Computed values

With r²SCAN, we obtain for GaPd3Sr2Si4 (#115) a reflectance at a wavelength of 450 nm of 50 %, a reflectance at a wavelength of 550 nm of 50 %, a reflectance at a wavelength of 633 nm of 54 % and a reflectance at a wavelength of 650 nm of 55 %.